Computed values

WV5N3 (P3m1) | r2SCAN+SOC | formation energy from the elements: -0.81 eV/atom
CaPt3B (P-6m2, hexagonal) | vdW-DF-C09 | formation energy from the elements: -0.75 eV/atom
La2Y2Pt2O (I4/mmm) | DFT (PBEsol) | formation energy from the elements: -1.55 eV/atom
Ag3Pd5Ni2 (Pm, monoclinic) | SevenNet-0 (machine-learned potential) | formation energy from the elements: 0.04 eV/atom
WCo2Ni (P4/mmm, tetragonal) | r2SCAN+rVV10 | formation energy from the elements: 0.11 eV/atom
LuSbO4 (P2/c, monoclinic) | DFT (PBEsol) | formation energy from the elements: -2.41 eV/atom
ordered Sn0.125Ge0.125Si0.75 (R3m, rhombohedral) | PET-MAD-S 1.6 (machine-learned potential) | formation energy from the elements: 0.07 eV/atom
GeIrF6 (R-3, rhombohedral) | r2SCAN meta-GGA | formation energy from the elements: -1.83 eV/atom
Ta2Mo4C3N3 (P3m1) | r2SCAN+SOC | formation energy from the elements: -0.44 eV/atom
BaNi2As2 (P-3m1) | AM05 | formation energy from the elements: -0.55 eV/atom
Mg2PtPd (P4/mmm, tetragonal) | MACE-MPA-0 (machine-learned potential) (remark: doubtful: it relaxed to a cell whose proportions differ from the given one's by over 8%) | formation energy from the elements: -0.80 eV/atom
MgCdZn2S3Se (Cm, monoclinic) | HSE06 hybrid DFT | formation energy from the elements: -1.03 eV/atom
Ba2Mg2P2O (I4/mmm) | r2SCAN meta-GGA | formation energy from the elements: -1.60 eV/atom
W2AgRh (Pmm2, orthorhombic) | PET-OMat-S (machine-learned potential) | formation energy from the elements: 0.30 eV/atom
Cd5BeS4Se2 (Pmm2, orthorhombic) | BEEF-vdW | formation energy from the elements: -0.66 eV/atom
Ca4SeSF4 (C2/m, monoclinic) | MS1 (remark: doubtful: it includes the strain energy of another functional's geometry) | formation energy from the elements: -3.22 eV/atom